Computed values

We ran ωB97M-V//r2SCAN+rVV10 on the reaction N-H* + SiMe3(NMe2) → N-SiMe3* + HNMe2 (first ligand exchange) on NH2/NH-terminated β-Si3N4(10-10) (4.5 NH2 nm⁻², 4.5 NH nm⁻²) (1.32 nm² cell) (remark: r2SCAN+rVV10 missed its lab check on barriers) and found that its forward reaction barrier from the adsorbed state is 1.83 eV, its transition-state energy relative to the separated reactants is 1.05 eV, its backward barrier from the adsorbed products is 1.65 eV and its overall reaction barrier, maximum energy rise from any state to a subsequent state, including product desorption is 1.83 eV.
We ran ωB97M-V//ωB97X-D3(BJ) on the gas-phase dissociative electron attachment e⁻ + BHMe → BH⁻ + CH3 (remark: not checked against measurements) and found that its thermodynamic energy threshold E_thr at 0 K is 3.43 eV.
When a single Ir atom adsorbed on clean TiN(100) is calculated with transition-state theory on RPBE with r2SCAN+rVV10's prefactor (remark: the same calculation in r2SCAN+rVV10 missed its lab check on barriers; the program warned about an electronic state), the hopping rate per path in the easiest direction at 25 °C is 34000 s⁻¹, the hopping rate per path in the easiest direction at 100 °C is 1.1e+06 s⁻¹, the hopping rate per path in the easiest direction at 250 °C is 5.5e+07 s⁻¹ and the hopping rate per path in the easiest direction at 400 °C is 4.8e+08 s⁻¹.
When Cr(CO)6 adsorbate on the clean (0001) surface of ruthenium (coverage 0.99 per nm², reacted: split into CrC4O4 (on Ru) and 2 × CO (on Ru), 2 Cr-C bonds opened) is calculated with vdW-DF2 (remark: the same calculation in r2SCAN+rVV10 missed its lab check; other products may be lower), the E_ads for reactive adsorption from the gas phase (negative if exothermic) is -1.70 eV.
We ran G0W0 from r2SCAN + r2SCAN+rVV10 relaxation energies on an arsenic-on-molybdenum substitution in molybdenite (molybdenum disulfide) (P63/mmc, #194) (remark: not converged with the cell's size; not checked against measurements) and found that its charge-state transition level (0/-) referenced to the VBM is 0.36 eV.
We ran ωB97X-D3(BJ) on the transition state of the gas-phase reaction MoO2Br2 + C6H5OH → MoO(OC6H5)(OH)Br2 (singlet path; second reactant: a molecular model of a phenolic hydroxyl; surface modeled: an oxidised carbon mask, or a resist) and found that its magnitude of ν_imag is 1384 cm⁻¹ and its Hirshfeld partial charge summed over the first reactant's atoms is 0.01 e.
We ran r²SCAN on dangling bond on a silicon atom with two Si and one O nearest neighbors, in the vicinity of the interface of the Si(001)/SiO2/HfO2 stack (0.6 Å into the Si from interface 1, the upper (001) face of Si against SiO2, total charge +1, reaction: Si-H + H in a bond of the channel → bare Si + H2) (remark: one path at one site in one model; the same calculation in HSE06 missed its lab check) and found that its energy of the transition state with respect to a lone neutral dangling bond, a free H2 molecule and a hole at the Si VBM is 0.62 eV and its product-state energy referenced to the neutral dangling bond alone, gaseous H2 and a hole at the valence band edge of Si is -0.09 eV.
When the third transition state in the aqueous cleavage of the Si-Si bond of Si(AsH2)(SiH3)(OH)-SiH3 (a cluster model of silicon with arsenic) by OH⁻ (3 further explicit waters, etchant at 1 mol/L, associative path; at this point: H transfer) is calculated with B3LYP-D4/C-PCM, the r(Si–Si_leaving) is 4.052 Å and the magnitude of the imaginary frequency ν‡ is 1041 cm⁻¹.